Q: What does LAK on r2SCAN geometries give for an O atom (bonded to 3 In and 1 Zn; 2.54 Å from the defect) at an O vacancy holding two H (charge 0; as two H on metals; the missing O was bonded to 2 In and 2 Zn; nearest metals In at 1.9 Å, In at 2.2 Å, Zn at 2.3 Å, Zn at 2.3 Å and Ga at 3.4 Å) in amorphous InGaZnO4 of low density (5.24 g/cm³) (remark: such values missed their lab check; a learned potential made the glass)?
A: The ¹⁷O C_Q is 1.61 MHz.